Computed values

Q: What does HSE06 band edges on the r²SCAN+rVV10 line-up give for a shorted metal-ferroelectric-metal structure of Pca2_1 ZrO2(001) with N-terminated MoN(0001) as top and bottom electrodes (8 cation layers thick, NiAs-type MoN strained to match the film, abrupt interfaces, single domain, polarization referenced to cubic fluorite) (remark: this method missed its lab check; the electrode is strained by up to 7.6%; an electrode reconstructed)?
A: The Φp (P pointing toward the interface) is 1.78 eV.

Task: estimate the r²SCAN+rVV10 result for a shorted capacitor of polar (Pca21) ZrO2 (001) between VO2-ended SrVO3(001) electrodes (8 cation planes thick, cubic perovskite SrVO3 strained to fit the film, abrupt single-domain model, polarization counted from cubic fluorite) (remark: the same calculation in HSE06 missed its lab check; the electrode is strained by up to 6.3%; an electrode reconstructed; sensitive to spin).
Answer: Φp (P pointing toward the interface) 1.81 eV